First-principles data

Within PET-OMat-S (machine-learned potential), Nb3CrC4 (Pm-3m) (+2% (001) biaxial strain) is found to have a lowest optical phonon at the zone centre (negative if imaginary) of 65.49 cm⁻¹.

Li2CdSnSeSTe2 (Cm) was studied in r2SCAN, where its lowest optical phonon at the zone centre (negative if imaginary) equals 45.59 cm⁻¹.

CuPdAg4 (C2/m) was studied in HISS, where its lowest optical phonon at the zone centre (negative if imaginary) equals 72.04 cm⁻¹.

chalcopyrite BeSiN2 (at 7.5 GPa) was studied in r2SCAN, where its lowest optical phonon at the zone centre (negative if imaginary) equals 458.9 cm⁻¹, its mean lattice thermal conductivity at 300 K equals 213.8 W/(m K), its lattice thermal conductivity across the c axis at 300 K equals 201.6 W/(m K), its lattice thermal conductivity along the c axis at 300 K equals 238.4 W/(m K) and its mean lattice thermal conductivity at 300 K with a single isotope of each element equals 225.2 W/(m K).